- bare monoclinic HfO2(001), surface Hf atom (bonded to 6 O; 0.8 Å below the adsorbate-free surface's top heavy atom) beside intact adsorbed AlMe2(OiPr), coverage 0.95 per nm²: r2SCAN ΔSCF on r2SCAN+rVV10 geometries (remark: its lab check passed, but had no case like this; the surface is metastable, as it has a lower form; its calibration, in a metal, may not carry over; at best metastable, as a reacted form is lower; a bond of the surface opens; less sure for a transition metal in a compound) EB(Hf 4f7/2) (adsorbate-free surface E_vac = 0, calibrated to one experimental line) 22.10 eV